DFT results

Crystal; Space group; Case; Method; Remark; Result
NbV₂W₃Mo₆; Cmmm, #65; (010) slab, 9.4 Å film; HSE06; doubtful: it includes the strain energy of another functional's geometry; surface energy σ 3.9 J/m²
RbGeSbBr6; P312; (11-20) surface, 7.2 Å film; sX-LDA; -; EA 3.8 eV
RbCrI3; P-1; -; PBEsol+DMFT; -; "largest local d moment surviving at long times in the paramagnet 4.009 μ_B; largest instantaneous d-electron local moment 4.082 μ_B"
CuV2F12; P-1; -; BEEF-vdW; doubtful: it includes the strain energy of another functional's geometry; E_form -2.5 eV/atom
aluminum nitride; -; Nb_{Al} center, 1 in 24; r2SCAN+D3(BJ)-ATM; -; substitutional energy 4.1 eV
TiAuZn₂; F-43m, #216; (110) slab, 4.4 Å film; PET-OMat-S (machine-learned potential); -; surface energy σ 1.0 J/m²
Mg₂GaSbN₄; Pmn2₁, #31; Co_{Ga} center, 1 in 4; HSE06; doubtful: it includes the strain energy of another functional's geometry; substitutional energy 1.8 eV
MgHg₃SeTe₃; R3m, #160; (11-20) slab, 9.1 Å film; WC; doubtful: it includes the strain energy of another functional's geometry; surface energy σ 0.3 J/m²
TaCo₄Al₅; P4/mmm, #123; -; PBEsol; -; "C33 269.4 GPa; C44 145.9 GPa; Poisson's ratio ν_H in the Hill approximation 0.246; v_L (polycrystal) 6.712 km/s; polycrystalline transverse sound velocity 3.896 km/s; Θ_D (elastic) 558.4 K"
Ag₈Ga₃; C2/m, #12; -; MACE-MPA-0 (machine-learned potential); -; average volume per atom 18 Å³/atom
Ba5CaO6; C2/m; -; HSE06; -; "theoretical density 5.733 g/cm3; mean NN distance 2.608 Å; a-axis lattice constant 6.642 Å; unit-cell edge length b 11.51 Å; c 6.611 Å; conventional-cell β 109.5 °"
LiSrP; P6₃/mmc, #194; (11-20) slab, 8.7 Å film; AM05; -; calculated energy band gap 1.1 eV
Y₂ZrZn₃; P-3m1, #164; -; BEEF-vdW; -; DOS within ~0.4 eV of E_F 0.945 states/eV per atom
Ge₃Si₂C; I-4m2, #119; -; r2SCAN; -; DOS within ~0.2 eV of E_F 0.024 states/eV per atom
Ag2AuVS4; I-42m; -; HSE06; doubtful: it includes the strain energy of another functional's geometry; E_form -0.4 eV/atom
MgSc₃Ru₂; P4/mmm, #123; -; r2SCAN; -; "a-axis lattice constant 3.236 Å; c 10.83 Å; theoretical density 5.289 g/cm3; mean NN distance 2.811 Å; separation of the closest pair of atoms 2.703 Å"
SrMg2Rh; Cmcm; -; SOGGA; -; E_form -0.2 eV/atom
strontium aluminum niobate; Fm-3m, #225; Ni_{Al} center, 1 in 4; PBEsol; -; "a-axis lattice constant 7.767 Å; avg. dopant–NN distance (6 neighbors) 1.928 Å; volumetric strain based on volume per atom 0.067 %"
SnHg3S4; I-42m; In substituting for Sn, 1 in 4; WC; doubtful: it includes the strain energy of another functional's geometry; substitutional energy -0.5 eV
Zr3Ti3Ge2Si; P-62m; (10-10) surface, 6.1 Å film; r2SCAN; -; DOS within ~0.2 eV of E_F 1.228 states/eV per atom
HfNb₂Zr₃GeSi₂; Amm2, #38; -; HSE06; -; DOS within ~0.4 eV of E_F 0.295 states/eV per atom
MnNi₂Zn; I4/mmm, #139; (100) slab, 3.7 Å film; r2SCAN; -; "DOS within ~0.2 eV of E_F 0.472 states/eV per atom; spin polarisation near the Fermi level -23.01 %; largest local magnetic moment (spin contribution) 4.051 μ_B"
Ca₂RhAl; R3m, #160; (11-20) slab, 6.3 Å film; r2SCAN; doubtful; DOS within ~0.2 eV of E_F 0.798 states/eV per atom
famatinite-type Cu₃AsSe₄; -; Ta_{Cu} center (site 2 of 2), 1 in 15; HISS; doubtful: the run may have ended in a false, metastable or unconverged electronic or spin state; DOS within ~0.4 eV of E_F 0.187 states/eV per atom
Tl₂HfSe₃; P2₁/m, #11; (010) slab, 4.0 Å film; LDA; doubtful: it includes the strain energy of another functional's geometry; surface energy σ 0.4 J/m²
K₅AuO₂Te; P4/mmm, #123; Pb_{Au} center, 1 in 4; r2SCAN; -; "net spin magnetic moment per cell 1 μ_B; largest local magnetic moment (spin contribution) 0.069 μ_B"
Co₃Ni₂Si₅; P4/mmm, #123; -; LDA; -; DOS within ~0.2 eV of E_F 0.647 states/eV per atom
HfCu₂Si₂; I4/mmm, #139; -; LDA; -; DOS within ~0.4 eV of E_F 0.280 states/eV per atom
Hf₂Pt₉Ga; P4/mmm, #123; neutral Ga_{Pt} center (site 2 of 4), 24-atom cell, from the pure elements; PET-OMat-S (machine-learned potential); -; formation energy 1.0 eV
BiIn₃S₆; P2₁/m, #11; (010) slab, 5.8 Å film; HSE06; -; calculated energy band gap 1.5 eV
Ru₂Ni₃Cu₂; R-3m, #166; (11-20) slab, 3.9 Å film; r2SCAN; -; "mean NN distance 2.379 Å; slab thickness between the outermost nuclei 2.451 Å; separation of the closest pair of atoms 2.227 Å"
La₄Ag₃Cu; P4/mmm, #123; (110) slab, 7.8 Å film; PBEsol; -; surface energy σ 0.9 J/m²